First-principles data

[SevenNet-0 (machine-learned potential)] copper stannate (CuSnO3) (space group No. 148): lowest zone-center optical phonon frequency (negative if imaginary) = 76.15 cm-1
[PBEsol] Cu1 P1 S1 Si1 (space group No. 160): median photon energy of the optical transitions = 4.168 eV
[MACE-MPA-0 (machine-learned potential)] La1 Rh1 Si2 (space group No. 63), +2% uniaxial strain along [010], other dimensions held: strain energy = 4.637 meV/atom, longitudinal stress in uniaxial tension (+) or compression (−) = 3.820 GPa
[PBEsol] Ag1 Pb1 Sm1 (space group No. 186), +0.75% shear strain between [1-100] and [0001] (remark: doubtful: the run may have ended in a false, metastable or unconverged electronic or spin state): D(E) averaged from about 0.2 eV below to about 0.2 eV above E_F = 3.610 states/eV per atom, near-E_F spin polarization = 85.83 %
[r²SCANh] As2 O6 Ra1 (space group No. 162): computed electronic band gap = 4.93 eV
[PET-OMat-S (machine-learned potential)] tricobalt carbide (Co3C) (space group No. 167): average volume per atom = 9.6 Å³/atom
[PBEsol] barium azide (BaN6) (space group No. 11): computed lowest direct bandgap = 3.816 eV
[r2SCAN] copper nitride (Cu3N) (space group No. 221), +0.8% biaxial strain in the (110) plane: density = 6.213 g/cm^3, nearest-neighbor distance averaged over all atoms = 1.897 Å, shortest Cu–X distance (X in the first shell) = 1.893 Å, maximum distance from Cu to its first-shell neighbors = 1.909 Å, strain component in the direction normal to (110) = -0.868 %; vs lab value: unstrained Cu3N (D0_9, Pm-3m): density 5.84 g/cm³
[LDA] ordered W0.75Mo0.25O3 (space group No. 107): average volume per atom = 13.6 Å³/atom
[HSE06+D3] krypton (Kr) (space group No. 225), at 4.5 GPa: computed electronic band gap = 9.05 eV; vs lab value: Kr (solid) at ambient pressure: band gap 11.6 eV (ionization to conduction band bottom)
[PET-OMat-S (machine-learned potential)] tetragonal zircon BiVO4 (space group I41/amd), +1.2% biaxial strain in the (001) plane: strain energy = 2.249 meV/atom, mean biaxial stress (tension positive) = 1.956 GPa
[SOGGA11-X] O8 P2 Sn1 Sr1 (space group No. 12): computed electronic band gap = 7.85 eV; vs lab value: O8 P2 Sn1 Sr1 (phase not stated): optical gap 3.76 eV (UV absorption edge, UV-Vis absorption)